Mn7CuO8 in P4/mmm
functional: r2SCAN
remark: not the ground state
magnetic moment: 2.14 μB per atom

trigonal Sn₃Zn₃Se₅Te in No. 156
functional: PBEsol
volume: 29.3 Å³ per atom